Compound & Space group & Case & Method & Result \\
\hline
Mg₂CdZn₂S₅ & I4̄m2 & - & r²SCAN & theoretical E_g 2.8 eV \\
Ba3ZnIn & Pmc21 & (120) surface & r²SCAN & surface formation energy 0.4 J m⁻² \\
ZrCu₄In & F4̄3m & - & r²SCAN+rVV10 & bandwidth of hyperbolic dispersion 0.00 eV; chroma in the L*a*b* color space 10; CIELAB lightness 86.6; red–green coordinate a* -1; color coordinate b* 10; lowest plasma energy ħω_p over all polarisations 3.82 eV \\
HfTa₄Re₅ & P4/mmm & - & the Boltzmann equation for a metal (r²SCAN, scaled by Ziman's formula, with PBEsol's spin-orbit correction) & electrical resistivity due to phonon scattering at 77 K in the Ziman approximation, using r2SCAN with any correction for spin-orbit interaction 2.15 μΩ-cm \\
BeSnP₂ & I4̄2d & - & r²SCAN & κ_L along the highest-κ direction at 300 K (r2SCAN, BTE) 36.88 W/(m·K) \\
Cu2ZnMnTe4 & I-42m & (001) surface & r²SCAN & electron work function 5.5 eV \\
Sc₂Si₂O₇ (scandium disilicate) & P2₁/c & - & r²SCAN+rVV10 & net magnetization 0.0 Bohr magnetons per atom \\
AuCrTe₂ & R3m & - & Boltzmann equation in the hybrid HSE06 & avg. phonon linewidth/frequency (300 K, BTE, HSE06) 21.18 % \\